Calculated properties

formula; symmetry; system; method; theoretical band gap [eV]
Al3Cu2HfNiSc2; Amm2, no. 38; under biaxial strain of +3.6% in the (001) plane; PBEsol; 0.00
ordered MgCu2Si0.5Ge0.5S3Se; Cm, no. 8; at 5 GPa; PBEsol; 1.09